DFT results

Au2CuSn (R3m) / PET-MAD-S 1.6 (machine-learned potential) / compression modulus 88 GPa
ZrHf2Se3S3 (Cm) / r2SCAN+D3(BJ) / compression modulus 36 GPa
hafnium ruthenium silicide (HfRuSi) (Pnma) / PET-OMAD-S (machine-learned potential) / compression modulus 187 GPa
MnFe2MgN (P4/mmm) / r2SCAN / compression modulus 151 GPa
iridium ruthenium oxide (Ir3RuO8) (Immm) / MACE-MPA-0 (machine-learned potential) / compression modulus 256 GPa
nickel silicide (Ni5Si) (Pmmn) / MACE-MPA-0 (machine-learned potential) / compression modulus 206 GPa
HfV3Co4Si4 (Pm) / SevenNet-0 (machine-learned potential) / compression modulus 199 GPa
CaCu2In (Pmma) / PET-OMat-S (machine-learned potential) / compression modulus 56 GPa
Zn2Ge2P3As (C2) / SevenNet-l3i5+D3(BJ) (machine-learned potential) / compression modulus 76 GPa
LaAg2Sn (P63/mmc) / PBEsol / compression modulus 79 GPa
Hg3Mg6Se4S2Te3 (Cm) / PET-OMat-S (machine-learned potential) / compression modulus 41 GPa
hafnium titanium silicide (Hf2Ti3Si4) (P21/c) / PBEsol / compression modulus 159 GPa
titanium niobium carbide (Ti2Nb2C3) (C2/m) / PET-OMat-S (machine-learned potential) / compression modulus 212 GPa
Cd2HgSSe2 (Cmc21) / PET-MAD-S 1.6 (machine-learned potential) / compression modulus 51 GPa
Hf3Ni4Ge2Si2 (Immm) / PBEsol / compression modulus 183 GPa
Ta-Rh-Ni compound Ta6RhNi (Pm-3) / r2SCAN / compression modulus 226 GPa
Zr2RhNi6 (C2/m) / SevenNet-l3i5 (machine-learned potential) / compression modulus 173 GPa
Mg2Rh2Al (P4/mbm) / SevenNet-l3i5 (machine-learned potential) / compression modulus 117 GPa
Ti-Ta-Mo-Al compound TiTaMoAl (P4mm) / PBEsol / compression modulus 169 GPa
SrCa7Ni4 (P1) / PET-OMat-S (machine-learned potential) / compression modulus 22 GPa
Ti-Ir-Co-Al compound TiIrCoAl (P4mm) / MACE-MPA-0 (machine-learned potential) / compression modulus 208 GPa
Ti-Zn-Ga compound Ti5ZnGa2 (I4/mmm) / PBEsol / compression modulus 124 GPa
Ag-Au-Cu-Sn compound AgAuCuSn (P3m1) / PET-OMat-S (machine-learned potential) / compression modulus 80 GPa
Ca2LaInSe3S (Pm) / PBEsol / compression modulus 48 GPa